Simulation summary

| Crystal | Symmetry | Theory | Conduction-band effective mass [m_0] |
|---|---|---|---|
| cubic perovskite YAlO3 | No. 221 | PBE | 0.46 |
| GaB5N4P2 | No. 38 | GFN1-xTB (tight binding) | 0.40 |